Simulation summary

distorted infinite-layer CaFeO$_{2}$ | r2SCAN+U | largest atomic magnetic moment 3.35 Bohr magnetons | magnetic polarization J 0.00 T | energy advantage of parallel spin alignment over the best alternative arrangement -92 meV per magnetic atom
NaCoH$_{3}$ [#221] | DFT (PBE) | formation energy from the elements -0.07 eV/atom
K$_{2}$P$_{2}$S$_{6}$ [#71] | r2SCAN+rVV10 | net magnetic moment μ 0.00 Bohr magnetons per atom
Eu$_{2}$CoGa$_{6}$ [#225] | DFT (PBE) | largest atomic magnetic moment 6.64 Bohr magnetons | magnetic polarization J 0.00 T | spin polarization ratio at the Fermi energy (absolute value) 0.0 % | energy advantage of parallel spin alignment over the best alternative arrangement -16 meV per magnetic atom
BaPd$_{4}$Ge$_{4}$ [#127] | r2SCAN meta-GGA | cell volume per atom 20.0 A^3/atom
β-VO(SO4) [Pnma] | r2SCAN+U | formation energy from the elements -1.93 eV/atom; vs lab value: VO(SO4) (phase not stated): formation enthalpy = -1309 kJ/mol (298 K)
ScAuAl [Pnma], no spin | r2SCAN meta-GGA | density ρ 8.06 g cm⁻³ | crystal binding energy relative to isolated atoms 4.50 eV/atom | electronic density of states at the Fermi level N(E$_{F}$) 0.52 per eV per atom
CsCl-type LaCd [Pm-3m] | r2SCAN meta-GGA | formation energy from the elements -0.37 eV/atom
Fe$_{4}$Ga [#166] | r2SCAN meta-GGA | largest atomic magnetic moment 2.66 Bohr magnetons | magnetic polarization J 1.94 T | spin polarization ratio at the Fermi energy (absolute value) 34 % | energy advantage of parallel spin alignment over the best alternative arrangement 119.6 meV per magnetic atom
WIF$_{2}$ [#63] | r2SCAN+U+rVV10 | cell volume per atom 25.1 A^3/atom
CrB4 [Immm] | r2SCAN meta-GGA | formation energy from the elements -0.26 eV/atom
NbRe6B3 [P63mc] | r2SCAN meta-GGA | formation energy from the elements -0.31 eV/atom